| Formula | Space group | Method | Modulus of elasticity in shear [GPa] | Young's modulus E [GPa] | lab value |
|---|---|---|---|---|---|
| ZrIn₃ | I4/mmm, No. 139 | DFT-r2SCAN | 54 | 134 | - |
| Tb₂Er₃Si₄ | P2₁/c, No. 14 | DFT-r2SCAN | 48 | 120 | - |
| Zr3Si2 | P4/mbm | DFT-r2SCAN | 95 | 231 | - |
| Gd₂Pt | Pnma, No. 62 | DFT-r2SCAN | 20 | 56 | - |
| CaCu₆Ga₆ | Immm, No. 71 | DFT-r2SCAN | 62 | 157 | - |
| SrPdCd₄ | Pmma, No. 51 | DFT-r2SCAN | 20 | 52 | - |
| ZrFe₆Ge₄ | R3̄m, No. 166 | DFT-r2SCAN | 62 | 164 | - |
| ZnO | - | DFT-r2SCAN | 42 | 115 | shear modulus = 44.2 GPa (zincite, polycrystal, 298 K, 99% dense, ultrasonic interferometry), Young's modulus = 123 GPa (298 K, isotropic average from single-crystal elastic constants) |